hexagonal ZrP (space group P63/mmc) (r2SCAN structure) was studied in LAK + Boltzmann transport with a constant mean free path (remark: the same calculation in r2SCAN missed its lab check), where its 295 K ordinary Hall coeff. (low field, B along a, − for electrons, + for holes) equals -13.1 ×10⁻¹⁰ m³/C, its ordinary part of the weak-field Hall coefficient at 295 K for H//c (R_H < 0 if electron-like) equals -3.96 ×10⁻¹⁰ m³/C and its direction-averaged ordinary low-field Hall coefficient R_H at 295 K (negative for electrons) equals -10.0 ×10⁻¹⁰ m³/C. Within HSE06 + Boltzmann transport with a constant relaxation time, Pd4S (tetrapalladium sulfide) (space group P-421c, tetragonal) (r2SCAN structure) (remark: the same calculation in r2SCAN missed its lab check on Hall coefficients for a constant mean free path; the mean Hall coefficient's sign depends on the scattering that is assumed) is found to have a 295 K ordinary Hall coeff. (low field, B along a, − for electrons, + for holes) of 1.57 ×10⁻¹⁰ m³/C, an ordinary part of the weak-field Hall coefficient at 295 K for H//c (R_H < 0 if electron-like) of -3.52 ×10⁻¹⁰ m³/C and a direction-averaged ordinary low-field Hall coefficient R_H at 295 K (negative for electrons) of -0.126 ×10⁻¹⁰ m³/C. Within PBEsol + Boltzmann transport with a constant relaxation time, SrIn (space group Fdd2, orthorhombic) (r2SCAN structure, axes c < a < b) (remark: the same calculation in r2SCAN missed its lab check on Hall coefficients for a constant mean free path; so anisotropic that a polycrystal's value can lie far from the mean) is found to have a 295 K ordinary Hall coeff. (low field, B along a, − for electrons, + for holes) of -10.7 ×10⁻¹⁰ m³/C, an ordinary R_H (B ∥ b, B → 0, 295 K) of 2.66 ×10⁻¹⁰ m³/C, an ordinary part of the weak-field Hall coefficient at 295 K for H//c (R_H < 0 if electron-like) of -36.1 ×10⁻¹⁰ m³/C and a direction-averaged ordinary low-field Hall coefficient R_H at 295 K (negative for electrons) of -14.7 ×10⁻¹⁰ m³/C. Within r2SCAN + spin-orbit coupling + Boltzmann transport with a constant mean free path, HfPtSi (space group Pnma, orthorhombic) (r2SCAN structure, axes b < a < c) (remark: the same calculation in r2SCAN missed its lab check; its Fermi surface is small, so slight doping could change this greatly; the mean Hall coefficient's sign depends on the scattering that is assumed) is found to have a 295 K ordinary Hall coeff. (low field, B along a, − for electrons, + for holes) of -131 ×10⁻¹⁰ m³/C, an ordinary R_H (B ∥ b, B → 0, 295 K) of 87.5 ×10⁻¹⁰ m³/C, an ordinary part of the weak-field Hall coefficient at 295 K for H//c (R_H < 0 if electron-like) of 87.2 ×10⁻¹⁰ m³/C and a direction-averaged ordinary low-field Hall coefficient R_H at 295 K (negative for electrons) of 14.6 ×10⁻¹⁰ m³/C. NiAs-type PtSb (space group P63/mmc) (r2SCAN structure) was studied in r2SCAN + spin-orbit coupling + Boltzmann transport with a constant mean free path (remark: the same calculation in r2SCAN missed its lab check), where its 295 K ordinary Hall coeff. (low field, B along a, − for electrons, + for holes) equals -0.773 ×10⁻¹⁰ m³/C, its ordinary part of the weak-field Hall coefficient at 295 K for H//c (R_H < 0 if electron-like) equals -2.59 ×10⁻¹⁰ m³/C and its direction-averaged ordinary low-field Hall coefficient R_H at 295 K (negative for electrons) equals -1.38 ×10⁻¹⁰ m³/C. beta-tungsten diphosphide (r2SCAN structure, axes a < c < b) was studied in PBEsol + Boltzmann transport with a constant relaxation time (remark: the same calculation in r2SCAN missed its lab check on Hall coefficients for a constant mean free path; a component's sign depends on the scattering that is assumed; so anisotropic that a polycrystal's value can lie far from the mean), where its 295 K ordinary Hall coeff. (low field, B along a, − for electrons, + for holes) equals -16.5 ×10⁻¹⁰ m³/C, its ordinary R_H (B ∥ b, B → 0, 295 K) equals -8.39 ×10⁻¹⁰ m³/C, its ordinary part of the weak-field Hall coefficient at 295 K for H//c (R_H < 0 if electron-like) equals -25.4 ×10⁻¹⁰ m³/C and its direction-averaged ordinary low-field Hall coefficient R_H at 295 K (negative for electrons) equals -16.7 ×10⁻¹⁰ m³/C. Within r2SCAN + spin-orbit coupling + Boltzmann transport with a constant mean free path, Li2PdAl (space group F-43m, cubic) (r2SCAN structure) (remark: the same calculation in r2SCAN missed its lab check; the mean Hall coefficient's sign depends on the scattering that is assumed) is found to have an initial slope dρ_H/dB of the ordinary Hall resistivity at 295 K (negative if electron-like) of -0.067 ×10⁻¹⁰ m³/C. Sc3RhC4 (space group C2/m, monoclinic) (r2SCAN structure, axes c < a < b) was studied in r2SCAN + spin-orbit coupling + Boltzmann transport with a constant mean free path (remark: the same calculation in r2SCAN missed its lab check; so anisotropic that a polycrystal's value can lie far from the mean), where its direction-averaged ordinary low-field Hall coefficient R_H at 295 K (negative for electrons) equals 13.0 ×10⁻¹⁰ m³/C. Within PBEsol + Boltzmann transport with electron-phonon scattering, PtAg3 (space group Pm-3m) (remark: the same calculation in r2SCAN missed its lab check on Hall coefficients for a constant mean free path) is found to have an initial slope dρ_H/dB of the ordinary Hall resistivity at 295 K (negative if electron-like) of -0.794 ×10⁻¹⁰ m³/C and a 295 K carrier Hall mobility (phonon scattering only) of 29 cm²/Vs. Within HSE06 + Boltzmann transport with a constant mean free path, SnMo6S8 (space group R-3) (r2SCAN structure) (remark: the same calculation in r2SCAN missed its lab check; the mean Hall coefficient's sign depends on the scattering that is assumed) is found to have a 295 K ordinary Hall coeff. (low field, B along a, − for electrons, + for holes) of 5.08 ×10⁻¹⁰ m³/C, an ordinary part of the weak-field Hall coefficient at 295 K for H//c (R_H < 0 if electron-like) of 5.56 ×10⁻¹⁰ m³/C and a direction-averaged ordinary low-field Hall coefficient R_H at 295 K (negative for electrons) of 5.24 ×10⁻¹⁰ m³/C. Within HSE06 + Boltzmann transport with a constant mean free path, D019 ZrNi3 (r2SCAN structure) (remark: the same calculation in r2SCAN missed its lab check; a component's sign depends on the scattering that is assumed; so anisotropic that a polycrystal's value can lie far from the mean) is found to have a 295 K ordinary Hall coeff. (low field, B along a, − for electrons, + for holes) of -4.00 ×10⁻¹⁰ m³/C, an ordinary part of the weak-field Hall coefficient at 295 K for H//c (R_H < 0 if electron-like) of 11.8 ×10⁻¹⁰ m³/C and a direction-averaged ordinary low-field Hall coefficient R_H at 295 K (negative for electrons) of 1.26 ×10⁻¹⁰ m³/C. Within HSE06 + Boltzmann transport with a constant relaxation time, YAuAl (space group Pnma, orthorhombic) (r2SCAN structure, axes b < a < c) (remark: the same calculation in r2SCAN missed its lab check on Hall coefficients for a constant mean free path; a component's sign depends on the scattering that is assumed; so anisotropic that a polycrystal's value can lie far from the mean) is found to have a 295 K ordinary Hall coeff. (low field, B along a, − for electrons, + for holes) of 7.13 ×10⁻¹⁰ m³/C, an ordinary R_H (B ∥ b, B → 0, 295 K) of 0.194 ×10⁻¹⁰ m³/C, an ordinary part of the weak-field Hall coefficient at 295 K for H//c (R_H < 0 if electron-like) of 2.96 ×10⁻¹⁰ m³/C and a direction-averaged ordinary low-field Hall coefficient R_H at 295 K (negative for electrons) of 3.43 ×10⁻¹⁰ m³/C. LaIn3 (space group Pm-3m, cubic) (r2SCAN structure) was studied in LAK + Boltzmann transport with a constant mean free path (remark: the same calculation in r2SCAN missed its lab check; the mean Hall coefficient's sign depends on the scattering that is assumed), where its initial slope dρ_H/dB of the ordinary Hall resistivity at 295 K (negative if electron-like) equals -0.697 ×10⁻¹⁰ m³/C. Within LAK + Boltzmann transport with a constant mean free path, TaNi3 (space group Pmmn) (r2SCAN structure, axes a < c < b) (remark: the same calculation in r2SCAN missed its lab check; so anisotropic that a polycrystal's value can lie far from the mean) is found to have a 295 K ordinary Hall coeff. (low field, B along a, − for electrons, + for holes) of 3.29 ×10⁻¹⁰ m³/C, an ordinary R_H (B ∥ b, B → 0, 295 K) of -0.252 ×10⁻¹⁰ m³/C, an ordinary part of the weak-field Hall coefficient at 295 K for H//c (R_H < 0 if electron-like) of 0.097 ×10⁻¹⁰ m³/C and a direction-averaged ordinary low-field Hall coefficient R_H at 295 K (negative for electrons) of 1.04 ×10⁻¹⁰ m³/C. Within r2SCAN + Boltzmann transport with a constant relaxation time, Heusler LiAg2In (space group Fm-3m, cubic) (r2SCAN structure) (remark: this method missed its lab check on Hall coefficients for a constant mean free path) is found to have an initial slope dρ_H/dB of the ordinary Hall resistivity at 295 K (negative if electron-like) of 0.654 ×10⁻¹⁰ m³/C. Within HSE06 + Boltzmann transport with a constant relaxation time, B82-Zr2Al (space group P63/mmc) (r2SCAN structure) (remark: the same calculation in r2SCAN missed its lab check on Hall coefficients for a constant mean free path; a component's sign depends on the scattering that is assumed) is found to have a 295 K ordinary Hall coeff. (low field, B along a, − for electrons, + for holes) of 0.996 ×10⁻¹⁰ m³/C, an ordinary part of the weak-field Hall coefficient at 295 K for H//c (R_H < 0 if electron-like) of 3.32 ×10⁻¹⁰ m³/C and a direction-averaged ordinary low-field Hall coefficient R_H at 295 K (negative for electrons) of 1.77 ×10⁻¹⁰ m³/C.